Computed values

Y2OI3 in C2/m by r2SCAN+rVV10 → electrons per atom (filled shells, Y 4d) 1.6, band centre from the valence band top (filled shells, Y 4d) -3.86 eV, electrons per atom (filled shells, O 2p) 4.9, band centre from the valence band top (filled shells, O 2p) -5.64 eV, electrons per atom (filled shells, I 5p) 5.3, band centre from the valence band top (filled shells, I 5p) -3.79 eV